First-principles data

| formula | space group | system | method | lowest ω_opt(Γ) (< 0 if imaginary) [cm-1] |
|---|---|---|---|---|
| manganese(II) hexafluorotitanate | R-3 | constrained to the MnNiF6 lattice | PET-OMat-S (machine-learned potential) | 127.4 |